Simulation summary

compound  case  functional  remark  result
SiO2 on (001) silicon under 1.5% in-plane biaxial compression  mean line of the regular Si atoms inside the amorphous SiO2 in a stack  r2SCAN ΔSCF on HSE06 geometries  one small model of the interface; includes this model's interface dipole  Si 2p BE (vs. Si VBM, calibrated to one measured line) 103.62 eV
HfO2/SiO2 gate stack on Si(001)  mean line of the regular Si atoms inside the amorphous SiO2 on the channel's lower face in a stack  PBEsol ΔSCF on HSE06 geometries  one small model of the interface; includes this model's interface dipole  Si 2p BE (vs. Si VBM, calibrated to one measured line) 103.20 eV
Ru(0001)/amorphous SiO2/Ru(0001) with an excess of 1.1 O atoms nm⁻²  Si atom (bonded to 4 O at 1.63 to 1.64 Å; 5.4 Å into the amorphous SiO2 from the electrode's outer plane) in a stack  r2SCAN ΔSCF  atoms' shifts narrowly missed their lab check; one small model of the interface; the oxide's binding energies are probably too high  BE(Si 2p) from the Fermi level after calibration against a single measured line 103.94 eV
HfO2/SiO2/Si0.75Ge0.25(001) (channel strained to Si)  mean line of the regular Si atoms inside the Si0.75Ge0.25 in a stack  r2SCAN ΔSCF on HSE06 geometries  one small model of the interface; the alloy is an ordered stand-in  E_VBM(Si0.75Ge0.25) − ECL(Si 2p), calibrated to one measured line 99.54 eV